| Compound | Symmetry | Case | Method | Remark | Result |
|---|---|---|---|---|---|
| single Al adatom on Al(111) with 25% of the surface-layer atoms replaced by Pd | - | - | transition-state theory on RPBE with r2SCAN+rVV10's prefactor | not checked against measurements; the added element's arrangement is assumed | k_hop per path along the easiest direction (T = 25 °C) 18000 s⁻¹; k_hop per path along the easiest direction (T = 100 °C) 950000 s⁻¹; k_hop per path along the easiest direction (T = 250 °C) 9e+07 s⁻¹; k_hop per path along the easiest direction (T = 400 °C) 1.1e+09 s⁻¹ |
| gaseous Sc(vinyl)3 | - | name: trivinylscandium | ωB97X-D3(BJ) | - | Hirshfeld charge on Sc 0.50 e; Hirshfeld charge on each vinyl ligand -0.17 e |
| Si3H8(ads) → SiH3SiHSiH3(ads) + H(ads) on iPr-amd-precovered (1.3 nm⁻²) Ni/Si-terminated NiSi(111) | - | 1.54 nm² cell, iPr-amd: N,N'-diisopropylacetamidinate | RPBE//rev-vdW-DF2 | an adsorbed state may be short-lived; only a state on top of the layer, and a chemisorbed one may have been missed; it may split as it lands; a lower path, on which other bonds change too, may exist; the reactant is unbound in this method, so this means little | reaction barrier measured from the adsorbed reactant 1.13 eV |
| a shorted capacitor of polar (Pca21) ZrO2 (001) between Mo(110) electrodes | - | 10 cation planes thick, bcc Mo strained to fit the film, abrupt single-domain model, polarization counted from cubic fluorite | TASK on r2SCAN+rVV10 geometries | not checked against measurements | out-of-plane electric field in the film (negative when opposite to the polarization) -0.1 MV/cm |
| HfO2/Si(001) stack | - | O atom (bonded to 3 Hf at 2.00 to 2.17 Å; 2.4 Å from the defect's centre; 7.1 Å into the amorphous HfO2 from the other interface) at an O vacancy (charge 0; 6.6 Å into the amorphous HfO2 from the interface) in a stack | PBEsol ΔSCF on HSE06 geometries | atoms' shifts narrowly missed their lab check; one small model of the interface | O 1s XPS peak shift toward higher binding energy from the average position inside the amorphous HfO2 before the defect is introduced -0.15 eV; initial-state component of the O 1s binding-energy shift, referenced to the average peak position inside the pristine a-HfO2 -0.11 eV; core-hole relaxation contribution to the O 1s chemical shift vs. the defect-free a-HfO2 interior average -0.04 eV |
| pristine p(2×2)-reconstructed Ge(100) with buckled dimers | - | C atom (in C9H17N2Zr; bonded to H, 2 C and Zr; one of 5 alike) of the adsorbed product of the step ZrCp(NMe2)3 → Zr(C5H5)(NMe2)2* + NMe2*, coverage 0.78 per nm² | PBEsol ΔSCF on r2SCAN+rVV10 geometries | not checked against measurements; the product may have lower forms; less sure, as electrons probably drifted into a level that the hole pulls down | C 1s BE shift referenced to C bonded to H, 2 C and Zr in gas-phase ZrCp(NMe2)3 0.01 eV |
| In-Ga-Zn oxide (amorphous, 10:1:1 metal atomic ratio) | - | In atom (bonded to 5 O at 2.04 to 2.19 Å), defect-free, quenched sample 5 | LAK on r2SCAN geometries | such values missed their lab check, which had only other elements; a learned potential made the glass | nuclear quadrupole interaction constant C_Q(¹¹⁵In) -158 MHz |
| Pca2_1 Hf0.5Zr0.5O2(111) ferroelectric capacitor with Pt(111) electrodes under short-circuit boundary conditions | - | 6 cation planes thick, ordered alloy, fcc Pt strained to fit the film, abrupt single-domain model, polarization counted from cubic fluorite, with 1/2 N added for each outermost cation at its top interface | RPBE on r2SCAN+rVV10 geometries | not checked against measurements; an electrode reconstructed | ΔΦBn (mean of top and bottom interfaces, up minus down polarization) -0.36 eV; energy of the up-polarized state relative to the down-polarized state -0.15 J/m² |
| MgO2Zn | Pmc2_1 | niobium at the zinc position (Nb_Zn), an ordered alloy | r2SCAN with HSE06 band edges | an unsure finite-size correction; such peaks were too low in GaN | emission peak energy for radiative hole capture in charge state +2 1.14 eV |
| non-crystalline In-Ga oxide of metal composition In:Ga = 1:5 | - | O atom (bonded to 1 In and 2 Ga; 3.66 Å from the defect) at an O vacancy holding one H (charge +1; as H on metal; the missing O was bonded to 3 Ga; nearest metals Ga at 1.9 Å, Ga at 2.2 Å, Ga at 2.5 Å, Ga at 3.4 Å and Ga at 3.4 Å) | DFT (r2SCAN) | not checked against measurements; a learned potential made the glass; includes a lasting rearrangement of the glass; without the cell's charged background, about 0.2 eV higher per unit of positive charge; with the core hole its sign may differ | initial-state contribution to the O 1s binding energy shift from the average over O atoms in the defect-free film -0.20 eV; initial-state O 1s core-level binding energy shift relative to the same atom in the defect-free structure 0.12 eV |
| InP | F-43m | ordered alloy with Sn on 1 of 8 In sites, neutral In7SnP8 cell of symmetry F-43m, in tension along [111], other stresses relaxed | DFT (PBEsol) | - | true stress at 15% elongation 10.8 GPa; true stress at 17.5% elongation 11.4 GPa; true stress at 18.4% elongation 11.4 GPa; true stress at 20% elongation 11.3 GPa; true stress at 22.5% elongation 9.66 GPa |
| [Y(C6H4O2)2(H2O)4]⁻(aq) | - | square antiprismatic, singlet, ligand bound by 4 phenolic O; ligand, in any protonation state: catecholate | ωB97M-V/SMD//B3LYP-D4 with no outer waters | - | IAO-derived charge on the yttrium atom 1.33 e; mean intrinsic atomic orbital charge per catecholate ligand -1.38 e; average IAO charge per water ligand 0.11 e; most positive IAO partial charge among the hydrogen atoms 0.428 e |
| Br-Si(100) surface (2×1, 1 Br on each dimer atom) | - | etch step (*Si)2SiBr2 + HCl(g) → (*Si)SiBr2Cl + *SiH (HCl breaking the Si-Si back bond; once the site has reacted with 1 Br2), 1.18 nm² cell | r2SCAN+rVV10 | includes the strain of a crowded layer; one ligand starts as a bridge to another atom | new Si-Cl bond length in the product 2.12 Å; new Si-H bond length in the product 1.50 Å |
| bare hexagonal La2O3(0001) | - | ordered monolayer of the phosphonic acid C10H6F17O3P (R-PO(OH)2 → RPO3H* + H*, R = 1H,1H,2H,2H-perfluorodecyl, H* on a surface anion), 3.74 molecules per nm², 2 per cell | r2SCAN+rVV10 on rev-vdW-DF2 geometries | not checked against measurements; protons moved, so the layer isn't quite the equation's product; includes a rearrangement of the surface | SAM formation energy per molecule vs the unfunctionalized surface and gas-phase precursor (negative if exothermic) -4.62 eV |
| 5-coordinated surface site of GaF3 (01-12) | - | ligand transfer F* + AlCl(CH3)2 → Cl* + AlF(CH3)2, which hands Cl to a top Ga atom (originally bonded to 5 F), 2.01 nm² cell | rev-vdW-DF2//r2SCAN+rVV10 | not checked against measurements | energy of the lowest-energy bound state located relative to the separated reactants -2.71 eV |
| reaction Ir(EtCp)(chd)* → Ir(cyclo[C(CHCH3)CHCHCHCH])(chd)* + H* on Ir(211) precovered with 1.6 (EtCp) per nm² | - | 1.82 nm² cell, chd: 1,3-cyclohexadiene | harmonic transition-state theory on optB88-vdW//rev-vdW-DF2 | the same calculation in rev-vdW-DF2 missed its lab check on clean surfaces' barriers; may be too fast, as any rise to the separated fragments isn't counted | log10(sr) at 300 °C, with sr the reactive sticking coefficient without blocking by the layer 0.0 |